| crystal | system | theory | remark | common logarithm of the net per-site reaction rate in s⁻¹ at 150 °C, competition from other reactions ignored | common logarithm of the net per-site reaction rate in s⁻¹ at 250 °C, competition from other reactions ignored | common logarithm of the net per-site reaction rate in s⁻¹ at 350 °C, competition from other reactions ignored |
|---|---|---|---|---|---|---|
| methylated a-SiO₂ (SiOCH model) with 2.8 Si-CH₃ and 1.4 OH per nm² | reaction O-H* + Ru(C6H6)(chd) → O-Ru(C6H6)(chd·H)* (Ru(C6H6)(chd) = (benzene)(1,3-cyclohexadiene)ruthenium) at a full inhibitor layer of (dimethylamino)trimethylsilane (bound by SiMe3(NMe2) + H* → SiC3H9* + C2H7N; 0.7 per nm²), 1.45 nm² cell, gas at 10 Pa | transition-state theory on rev-vdW-DF2//r²SCAN+rVV10 | not checked against measurements; one patch of a glass that a learned potential made; the product can fall back, so it assumes a further step that takes 1 s; the slab may have a lower form; with estimated vibrations | -17.6 | -17.2 | -17.0 |